Calculations on CrB-type VB(100) (t_film = 9.0 Å) with LDA yield a surface formation energy of 5.01 J/m². With HSE06, we obtain for La4Pd2Sn5 (C2/m, no. 12) a theoretical energy band gap of 0.00 eV. Calculations on Ag4Al5(100) (I4/mmm, no. 139) (t_film = 17.1 Å) with r2SCAN (remark: doubtful) yield an electronic density of states near the Fermi level (within about 0.2 eV) of 0.340 states/eV per atom. With r2SCAN, we obtain for W3Cr (Fm-3m, no. 225) an a-axis lattice constant of 6.201 Å, a D_calc of 16.81 g cm⁻³, an average nearest-neighbour interatomic distance of 2.685 Å and a minimum interatomic distance of 2.685 Å. Calculations on CaY6Se8 (Fm-3m) with HISS (remark: doubtful) yield an electronic density of states near the Fermi level (within about 0.4 eV) of 0.358 states/eV per atom. With WC, we obtain for a (110)-oriented slab of GaAlGe (around 11 Å in thickness, indices relative to the ordered structure's axes) a theoretical energy band gap of 0.00 eV. With HSE06, we obtain for Ba2Sr2P2O (I4/mmm, no. 139) a theoretical E_g (direct) of 1.280 eV and an orientationally averaged effective hole mass (harmonic average) of 0.356 m0. With PBEsol, we obtain for a magnesium substitutional on silver in HfPd6Ag (P4/mmm, no. 123) (site fraction 1/4) a substitutional energy of -1.75 eV. With sX-LDA, we obtain for CuAl2O4 spinel a max. atomic spin moment m_s of 0.792 Bohr magnetons. Calculations on Nb3Mo5 (Im-3m, no. 229) with PBEsol yield a volume of 16.0 Å3/atom. Calculations on a neutral niobium antisite on the palladium site in Zr2NbPd (P4/mmm, no. 123) (32-atom supercell) with PBEsol yield an electronic density of states near the Fermi level (within about 0.4 eV) of 0.989 states/eV per atom. Calculations on a zinc substitutional on aluminum (11-fold site) in MgPtAl5 (P4/mmm, no. 123) (site fraction 1/20) with r²SCAN+SOC yield an electronic density of states near the Fermi level (within about 0.4 eV) of 0.315 states/eV per atom. With vdW-DF3-opt1, we obtain for a bromine substitutional on nitrogen in Ge2N2O (Cmc2_1, no. 36) (site fraction 1/16) (remark: doubtful: it includes the strain energy of another functional's geometry) a substitutional energy of 3.59 eV. Calculations on NaLiTe (P4/nmm, no. 129) with rMS-RPBEl yield an average electron effective mass of 0.47 m0. With LDA, we obtain for half-Heusler TiNiGe (F-43m, no. 216) a bulk modulus B_0 of 172 GPa. Calculations on Al6AsSb5(100) (C2, no. 5) (t_film = 12.9 Å) with r2SCAN yield a surface formation energy of 0.64 J/m².